DFT results

PET-OMat-S (machine-learned potential) gives cubic CdIn$_{4}$Mg$_{4}$Zn$_{3}$ [P$\bar{4}$3m] a bulk modulus of 43 GPa.
DFT (PBEsol) predicts that rhombohedral FeZn$_{3}$Zr$_{2}$ [R$\bar{3}$m] has a bulk modulus of 123 GPa.